| Formula | Symmetry | System | Method | Result |
|---|---|---|---|---|
| tetragonal Sc4FeCo3 | #123 | - | SevenNet-l3i5 (machine-learned potential) | elastic tensor component C44 15.48 GPa; isotropic Poisson ratio (VRH) 0.399; longitudinal sound speed in the polycrystalline material 5.144 km/s; transverse acoustic velocity vT in polycrystalline form 2.113 km/s; Debye temperature derived from elastic moduli 288.1 K |
| hexagonal Hf6CuTe2 | #189 | - | PET-MAD-S 1.6 (machine-learned potential) | elastic tensor component C44 74.35 GPa; isotropic Poisson ratio (VRH) 0.268; longitudinal sound speed in the polycrystalline material 4.143 km/s; transverse acoustic velocity vT in polycrystalline form 2.334 km/s; Debye temperature derived from elastic moduli 282.0 K |
| rhombohedral Ti3Nb4N7 | #166 | - | PET-OMat-S (machine-learned potential) | elastic tensor component C44 162.3 GPa; isotropic Poisson ratio (VRH) 0.314; longitudinal sound speed in the polycrystalline material 7.859 km/s; transverse acoustic velocity vT in polycrystalline form 4.092 km/s; Debye temperature derived from elastic moduli 624.0 K |
| rhombohedral Ti5C3P2 | #166 | - | PET-OMAD-S (machine-learned potential) | elastic tensor component C44 186.5 GPa; isotropic Poisson ratio (VRH) 0.230; longitudinal sound speed in the polycrystalline material 8.765 km/s; transverse acoustic velocity vT in polycrystalline form 5.188 km/s; Debye temperature derived from elastic moduli 753.0 K |
| NiPt2Cu4 | R3m | - | EAM (force field) | elastic tensor component C44 41.14 GPa; isotropic Poisson ratio (VRH) 0.372; longitudinal sound speed in the polycrystalline material 3.991 km/s; transverse acoustic velocity vT in polycrystalline form 1.804 km/s; Debye temperature derived from elastic moduli 259.4 K |
| Sc3TiSn2N2 | P3m1 | - | PET-OMat-S (machine-learned potential) | elastic tensor component C44 77.69 GPa; isotropic Poisson ratio (VRH) 0.220; longitudinal sound speed in the polycrystalline material 6.138 km/s; transverse acoustic velocity vT in polycrystalline form 3.677 km/s; Debye temperature derived from elastic moduli 476.4 K |
| rhombohedral Co2ZnSn4 | #166 | - | PET-OMat-S (machine-learned potential) | elastic tensor component C44 32.94 GPa; isotropic Poisson ratio (VRH) 0.328; longitudinal sound speed in the polycrystalline material 4.012 km/s; transverse acoustic velocity vT in polycrystalline form 2.029 km/s; Debye temperature derived from elastic moduli 250.8 K |
| hexagonal RuAl5Cu2 | #187 | - | PET-OMat-S (machine-learned potential) | elastic tensor component C44 7.92 GPa; isotropic Poisson ratio (VRH) 0.400 |
| trigonal MgCu5S3Te3 | #156 | - | MACE-MPA-0 (machine-learned potential) | elastic tensor component C44 8.19 GPa; isotropic Poisson ratio (VRH) 0.414; longitudinal sound speed in the polycrystalline material 3.577 km/s; transverse acoustic velocity vT in polycrystalline form 1.372 km/s; Debye temperature derived from elastic moduli 164.6 K |
| tetragonal RuPt6Ni | #123 | - | SevenNet-0 (machine-learned potential) | elastic tensor component C44 101.4 GPa; isotropic Poisson ratio (VRH) 0.389; longitudinal sound speed in the polycrystalline material 4.131 km/s; transverse acoustic velocity vT in polycrystalline form 1.760 km/s; Debye temperature derived from elastic moduli 240.6 K |
| rhombohedral ZnAl4As4S | #160 | - | PET-OMAD-S (machine-learned potential) | elastic tensor component C44 31.13 GPa; isotropic Poisson ratio (VRH) 0.278; longitudinal sound speed in the polycrystalline material 5.512 km/s; transverse acoustic velocity vT in polycrystalline form 3.057 km/s; Debye temperature derived from elastic moduli 360.6 K |
| tetragonal ordered In0.8Al0.2P0.8As0.2 | #119 | - | MACE-MPA-0 (machine-learned potential) | elastic tensor component C44 41.00 GPa; isotropic Poisson ratio (VRH) 0.316; HV (empirical estimate) 4.428 GPa; longitudinal sound speed in the polycrystalline material 4.974 km/s; transverse acoustic velocity vT in polycrystalline form 2.582 km/s; Debye temperature derived from elastic moduli 290.9 K |
| hexagonal CuZnAs | #186 | - | SevenNet-0 (machine-learned potential) | elastic tensor component C44 14.17 GPa; isotropic Poisson ratio (VRH) 0.357; longitudinal sound speed in the polycrystalline material 3.915 km/s; transverse acoustic velocity vT in polycrystalline form 1.845 km/s; Debye temperature derived from elastic moduli 234.8 K |
| trigonal Mn2Co3In | #164 | - | MACE-MPA-0 (machine-learned potential) | elastic tensor component C44 69.70 GPa; isotropic Poisson ratio (VRH) 0.287; longitudinal sound speed in the polycrystalline material 5.482 km/s; transverse acoustic velocity vT in polycrystalline form 2.998 km/s; Debye temperature derived from elastic moduli 423.1 K |
| trigonal Pt2Tl3 | #164 | - | PET-OMat-S (machine-learned potential) | elastic tensor component C44 22.97 GPa; isotropic Poisson ratio (VRH) 0.392; longitudinal sound speed in the polycrystalline material 2.652 km/s; transverse acoustic velocity vT in polycrystalline form 1.116 km/s; Debye temperature derived from elastic moduli 132.2 K |
| trigonal Ta3NbW2C3 | #156 | - | MACE-MPA-0 (machine-learned potential) | elastic tensor component C44 89.66 GPa; isotropic Poisson ratio (VRH) 0.323; longitudinal sound speed in the polycrystalline material 5.572 km/s; transverse acoustic velocity vT in polycrystalline form 2.849 km/s; Debye temperature derived from elastic moduli 400.1 K |
| L21 AuAgZn2 | - | - | HSE06 | elastic tensor component C44 61.98 GPa; isotropic Poisson ratio (VRH) 0.381 |
| tetragonal LaFe4Al8 | #139 | at a pressure of 5 GPa | MACE-MPA-0 (machine-learned potential) | elastic tensor component C44 60.63 GPa; isotropic Poisson ratio (VRH) 0.246; longitudinal sound speed in the polycrystalline material 6.804 km/s; transverse acoustic velocity vT in polycrystalline form 3.948 km/s; Debye temperature derived from elastic moduli 535.5 K |
| rhombohedral KScBi2O6 | #146 | - | SevenNet-0 (machine-learned potential) | elastic tensor component C44 37.56 GPa; isotropic Poisson ratio (VRH) 0.315; longitudinal sound speed in the polycrystalline material 4.602 km/s; transverse acoustic velocity vT in polycrystalline form 2.392 km/s; Debye temperature derived from elastic moduli 319.8 K |
| rhombohedral LiFeF6 | #148 | - | PET-OMat-S (machine-learned potential) | elastic tensor component C44 2.24 GPa; isotropic Poisson ratio (VRH) 0.312; longitudinal sound speed in the polycrystalline material 2.266 km/s; transverse acoustic velocity vT in polycrystalline form 1.184 km/s; Debye temperature derived from elastic moduli 159.7 K |
| rhombohedral ordered Y2Hf0.5Zr1.5O7 | #166 | - | SevenNet-0+D3(BJ) (machine-learned potential) | elastic tensor component C44 89.80 GPa; isotropic Poisson ratio (VRH) 0.289; longitudinal sound speed in the polycrystalline material 6.929 km/s; transverse acoustic velocity vT in polycrystalline form 3.775 km/s; Debye temperature derived from elastic moduli 529.9 K |
| rhombohedral Hg3S2Se | #160 | - | MACE-MPA-0 (machine-learned potential) | elastic tensor component C44 11.34 GPa; isotropic Poisson ratio (VRH) 0.362; longitudinal sound speed in the polycrystalline material 2.936 km/s; transverse acoustic velocity vT in polycrystalline form 1.365 km/s; Debye temperature derived from elastic moduli 150.0 K |
| tetragonal ordered Ir2Mg0.5Zn0.5Hf | #139 | - | PET-MAD-S 1.6 (machine-learned potential) | elastic tensor component C44 104.0 GPa; isotropic Poisson ratio (VRH) 0.335; longitudinal sound speed in the polycrystalline material 4.228 km/s; transverse acoustic velocity vT in polycrystalline form 2.107 km/s; Debye temperature derived from elastic moduli 281.2 K |
| Al4BAs5 | I-4m2 | - | GFN1-xTB (tight binding) | elastic tensor component C44 15.92 GPa; isotropic Poisson ratio (VRH) 0.366; HV (empirical estimate) 3.496 GPa; longitudinal sound speed in the polycrystalline material 5.149 km/s; transverse acoustic velocity vT in polycrystalline form 2.367 km/s; Debye temperature derived from elastic moduli 293.4 K |